Task: estimate the transition-state theory on RPBE with PBEsol's prefactor result for a single W adatom at a close-packed step of Pd(100) (remark: the same calculation in r2SCAN+rVV10 missed its lab check on barriers; the adatom is metastable, as it's lower once it enters or rearranges the surface; the program warned about an electronic state; the slab's magnetism may be an artefact).
Answer: Γ_edge per path for hops along the step foot at 25 °C 3.5e-08 s⁻¹, Γ_edge per path for hops along the step foot at 100 °C 0.00037 s⁻¹, Γ_edge per path for hops along the step foot at 250 °C 14 s⁻¹ and Γ_edge per path for hops along the step foot at 400 °C 4900 s⁻¹

Task: estimate the LAK on r²SCAN geometries result for an O atom (bonded to 3 In and 1 Ga; 2.56 Å from the defect) at an O vacancy holding two H (charge 0; as two H on metals; the missing O was bonded to 1 In and 2 Ga; nearest metals Ga at 2.0 Å, In at 2.1 Å, Ga at 2.5 Å, In at 3.0 Å and Ga at 3.4 Å) in amorphous phase of In-Ga-Zn-O with 2:3:1 cation stoichiometry (remark: such values missed their lab check; a learned potential made the glass).
Answer: ¹⁷O QCC (C_Q) -1.45 MHz

Q: What does r²SCAN+rVV10 give for the reaction W-O + NH3 → W-NH2 + H-O of one molecule with one W-O bond in a-WO3 (for one representative 1.93 Å W–O bond, attacked W coordinated by 6 O, leaving O by 2 W, W–O–W angle 109°) (remark: this method missed its lab check on reaction energies; a learned potential made the glass; its cells are open ones, with large voids; the search is unsure in glasses with a metal; the attacked bond doesn't fully break)?
A: The change in Gibbs free energy on reaction at 1 bar per gaseous species and 25 °C is 0.56 eV, the change in Gibbs free energy on reaction at 1 bar per gaseous species and 400 °C is 1.17 eV and the change in Gibbs free energy on reaction at 1 bar per gaseous species and 900 °C is 1.94 eV.

Task: estimate the PBEsol + non-self-consistent spin-orbit coupling on rescaled r²SCAN geometries result for a free-standing 2.27 nm thick (110) film of MoSi2 (I4/mmm) (10 atomic layers, 300 K, current along [1-10]) (remark: not checked against measurements).
Answer: ballistic-limit G/W 8.28 G₀/nm, area-normalized ballistic conductance 0.284 ×10¹⁵ S/m², ballistic conductance per unit area normalised by its bulk value 2.35 and conductivity ratio σ/σ_bulk assuming equal, constant relaxation times 1.38

Task: estimate the PBEsol (partly with r²SCAN force constants) + T-matrix result for the F interstitial (F_i) in wurtzite zinc monoxide (net charge -1 e) (remark: not checked against measurements; the defect's scattering is probably a little low; a charged defect's resonance can depend on the cell's size).
Answer: first (lowest) phonon-scattering resonance frequency, from phase shifts, whether sharp or broad 3.9 THz

Task: estimate the rev-vdW-DF2//r²SCAN+rVV10 result for the reaction SiH2Cl* → SiH2* + Cl* (further dissociation; following SiH2Cl2 → SiH2Cl* + Cl*; the grafted Si is bonded to three Co of the surface) on uncovered Co(0001) surface (in-plane supercell area 0.84 nm²) (remark: not checked against measurements).
Answer: reaction energy -0.16 eV

Task: estimate the r²SCAN+rVV10//rev-vdW-DF2 result for SiH3CH3(ads) → SiH2CH3(ads) + H(ads) on Si-terminated PtSi(011), axes b < a < c, at an F precoverage of 5.1 nm⁻² (slab cell with a surface area of 1.58 nm²) (remark: the same calculation in rev-vdW-DF2 missed its lab check on clean surfaces' barriers; it may split as it lands).
Answer: activation energy from the adsorbed reactant 0.39 eV

Q: What does r²SCAN with HSE06 band edges give for the Au interstitial (Au_i) in rhombohedral barium titanium oxide (dopant-favourable growth limit, μ_Au − μ_Au(elemental) = 0 eV) (remark: a lower state may be missing; the defect may not keep this charge in a larger cell; not checked against measurements)?
A: The formation energy E_f of the defect with charge +4 for a Fermi level at the top of the valence band is -0.11 eV.

Task: estimate the PBE0-D3(BJ)/SMD//B3LYP-D4 result for the aqueous cleavage of the Nb-N bond of NbO(OH)2-NHNbO(OH)2 (a cluster model of the oxidised surface of a nitride of Nb) by water (3 further explicit waters, in pure water, hydrolysis) (remark: this method missed its lab check; the change with temperature is unreliable; the metal has fewer neighbors than in many solids, so may react far more easily than its film; the metal may hold too few waters; ωB97M-V's barriers on metals are below measured ones; forms with a further bridge, which can be much lower, were left out).
Answer: log10 of the per-bond transition state theory rate in s⁻¹ at 80 °C in pure H2O 9.1 and log10 of the per-bond transition state theory rate in s⁻¹ at 160 °C in pure H2O 9.9

Q: What does r²SCAN-D4//ωB97X-D3(BJ) give for H⁻ production by DEA to gas-phase BH2(NiPr2) with BH(NiPr2) as the neutral fragment (remark: not checked against measurements)?
A: The 0 K thermochemical limit for the reaction is 3.59 eV.

Q: What does ωB97M-V//r²SCAN+rVV10 give for the ligand transfer F* + AlCl(CH3)2 → Cl* + AlF(CH3)2, which hands Cl to the added Zn atom (originally bonded to 5 F) on ZnF2(110) surface with one added formula unit of ZnF2 (1.65 nm² slab cell) (remark: not checked against measurements)?
A: The adsorption energy of the unreacted molecule (negative = exothermic) is -2.37 eV, the ΔE_rxn (separated reactants → adsorbed products, before desorption) is -2.42 eV and the overall reaction energy for the lowest-energy surface structure found, separated reactants to separated products is -0.64 eV.

Q: What does r²SCAN on HSE06 geometries give for Tc on Al's site in alpha-Al2O3 (R-3c) (charge 0, spin 1, about C1 symmetry)?
A: The total aluminum spin population is 0.03 electrons, the total oxygen spin population is 0.36 electrons and the total technetium spin population is 1.61 electrons.